{"formula": "rhombohedral PbSn intermetallic", "sg": "R3̄m", "xc": "LDA", "remark": "doubtful", "total energy with respect to the F222 structure [meV atom⁻¹]": -19.03}